Computed values

Calculations on Na3Li2RuO4 (C2, monoclinic) with HSE06 yield a mean bond length at the Li site for 4-fold coordination of 2.178 Å and a mean bond length at the Na site for 4-fold coordination of 2.246 Å.